rev-vdW-DF2 run on atomic O adsorbate on the NiSi (111) facet terminated by both Ni and Si, axes b < a < c, 1.3 O atoms/nm², most stable site finished: O height above the topmost atoms of the clean surface = 0.81 Å, nearest O–Si separation = 1.70 Å, Bader net atomic charge Q(O) = -1.56 e
rev-vdW-DF2 run on the transition state for diffusion of O into the Al/Ir-terminated IrAl(110) surface, the most weakly bound atom of an adsorbed layer of 9.8 O atoms/nm² (5 per cell), with the others left on the surface, between its most stable site on the surface and that up to 2.15 Å deep (remark: the saddle leads to a state with another adatom moved) finished: O height above the topmost atoms of the clean surface = 0.27 Å, nearest O–Al separation = 1.80 Å, nearest O–Ir separation = 1.97 Å, distance from O to its nearest O neighbor in the adlayer = 2.35 Å, Bader net atomic charge Q(O) = -1.32 e
rev-vdW-DF2 run on atomic O adsorbate on the Al3Sc (111) facet terminated by both Al and Sc, least strongly bound atom of the O adlayer (4.6 nm⁻², 4 per cell), lowest-energy site, other adatoms remaining on the surface finished: O height above the topmost atoms of the clean surface = 0.84 Å, nearest O–Al separation = 1.84 Å, nearest O–Sc separation = 2.03 Å, distance from O to its nearest O neighbor in the adlayer = 3.68 Å, Bader net atomic charge Q(O) = -1.61 e
rev-vdW-DF2 run on O in place of one Ti atom 0.4 Å below the Si/Ti-terminated TiSi(210) surface, axes b < c < a, O relaxes off the site (remark: metastable, as the impurity lies over 1 eV lower away from the site) finished: O height above the topmost atoms of the clean surface = 0.42 Å, shift of O from its lattice site = 2.12 Å, nearest O–Si separation = 1.72 Å, nearest O–Ti separation = 1.84 Å, Bader net atomic charge Q(O) = -1.31 e, greatest distance moved by a host atom = 0.27 Å
rev-vdW-DF2 run on subsurface interstitial O under the Rh(111) surface, the most weakly bound atom of an adsorbed layer of 10.6 O atoms/nm² (6 per cell), with the others left on the surface, most stable site 2.15 to 4.3 Å deep finished: O height above the topmost atoms of the clean surface = -3.57 Å, nearest O–Rh separation = 1.92 Å, distance from O to its nearest O neighbor in the adlayer = 5.31 Å, Bader net atomic charge Q(O) = -0.81 e
rev-vdW-DF2 run on subsurface interstitial O under the Al-terminated Al3Ta(110) surface, 1.4 O atoms/nm², most stable site 2.15 to 4.3 Å deep finished: O height above the topmost atoms of the clean surface = -3.83 Å, nearest O–Al separation = 1.95 Å, nearest O–Ta separation = 2.11 Å, Bader net atomic charge Q(O) = -1.84 e
rev-vdW-DF2 run on O in place of one Pt atom in the top plane of the Pt(111) surface, O relaxes off the site (remark: metastable, as the impurity lies lower away from the site) finished: O height above the topmost atoms of the clean surface = 1.09 Å, shift of O from its lattice site = 2.06 Å, nearest O–Pt separation = 1.93 Å, Bader net atomic charge Q(O) = -0.62 e, greatest distance moved by a host atom = 0.14 Å
rev-vdW-DF2 run on subsurface interstitial O under the Co/Si-terminated CoSi(100) surface, 1.3 O atoms/nm², most stable site up to 2.15 Å deep finished: O height above the topmost atoms of the clean surface = -1.44 Å, nearest O–Si separation = 1.78 Å, nearest O–Co separation = 1.90 Å, Bader net atomic charge Q(O) = -1.47 e
rev-vdW-DF2 run on single O_Al defect in the first atomic layer of RhAl(110) (Al/Rh termination), relaxed O position: off-site (remark: metastable, as the impurity lies lower away from the site) finished: O height above the topmost atoms of the clean surface = 0.62 Å, shift of O from its lattice site = 1.65 Å, nearest O–Al separation = 1.75 Å, Bader net atomic charge Q(O) = -1.19 e, greatest distance moved by a host atom = 0.21 Å
rev-vdW-DF2 run on O in place of one Ir atom 2.2 Å below the stepped Ir(211) surface, O relaxes off the site (remark: metastable, as the impurity lies over 1 eV lower away from the site) finished: O height above the topmost atoms of the clean surface = -3.24 Å, shift of O from its lattice site = 1.06 Å, nearest O–Ir separation = 2.01 Å, Bader net atomic charge Q(O) = -0.76 e, greatest distance moved by a host atom = 0.18 Å
rev-vdW-DF2 run on subsurface interstitial O under the Al-terminated θ-CuAl2(001) surface, the most weakly bound atom of an adsorbed layer of 5.5 O atoms/nm² (4 per cell), with the others left on the surface, most stable site up to 2.15 Å deep finished: O height above the topmost atoms of the clean surface = -1.39 Å, nearest O–Al separation = 1.82 Å, distance from O to its nearest O neighbor in the adlayer = 2.55 Å, Bader net atomic charge Q(O) = -1.79 e
rev-vdW-DF2 run on subsurface interstitial O under the Si-terminated tetragonal WSi2(112) surface, the most weakly bound atom of an adsorbed layer of 4.8 O atoms/nm² (4 per cell), with the others left on the surface, most stable site 2.15 to 4.3 Å deep finished: O height above the topmost atoms of the clean surface = -3.59 Å, nearest O–Si separation = 1.81 Å, nearest O–W separation = 2.05 Å, distance from O to its nearest O neighbor in the adlayer = 4.53 Å, Bader net atomic charge Q(O) = -1.60 e
rev-vdW-DF2 run on O in place of one Si atom in the top plane of the Si-terminated ZrSi2(021) surface, axes c < a < b, O relaxes off the site finished: O height above the topmost atoms of the clean surface = 0.21 Å, shift of O from its lattice site = 2.18 Å, nearest O–Si separation = 1.74 Å, Bader net atomic charge Q(O) = -1.44 e, greatest distance moved by a host atom = 0.22 Å
rev-vdW-DF2 run on the transition state for diffusion of O into the Ru/Si-terminated CsCl-type RuSi(110) surface, 1.4 O atoms/nm², between its most stable site up to 2.15 Å deep and that 2.15 to 4.3 Å deep finished: O height above the topmost atoms of the clean surface = -2.08 Å, nearest O–Si separation = 1.72 Å, nearest O–Ru separation = 2.04 Å, Bader net atomic charge Q(O) = -1.51 e
rev-vdW-DF2 run on atomic O on the Al-terminated Al3Ti(110) surface, the most weakly bound atom of an adsorbed layer of 10.0 O atoms/nm² (7 per cell), with the others left on the surface, most stable site (remark: the layer reconstructs the surface, and other reconstructions may be lower; metastable, as a structure with one of the layer's atoms under the surface lies lower) finished: O height above the topmost atoms of the clean surface = -0.13 Å, nearest O–Al separation = 1.79 Å, nearest O–Ti separation = 1.97 Å, distance from O to its nearest O neighbor in the adlayer = 2.86 Å, Bader net atomic charge Q(O) = -1.57 e
rev-vdW-DF2 run on Al-terminated RuAl(100) with O at the transition state for inward diffusion, O areal density 1.4 × 10¹⁴ cm⁻², lowest-energy subsurface site no deeper than 2.15 Å ↔ lowest-energy site at 2.15–4.3 Å depth finished: O height above the topmost atoms of the clean surface = -1.56 Å, nearest O–Al separation = 1.77 Å, nearest O–Ru separation = 1.98 Å, Bader net atomic charge Q(O) = -1.42 e